DFT results

r2SCAN with the gap of HSE06, with independent particles gives Ca3Zr2O7 (space group I4/mmm) (gap: HSE06, wavelength: 190, period: 100, width: 30, height: 150) a n_film(190 nm) of 2.78 and an imaginary part of the film's refractive index at 190 nm of 0.55.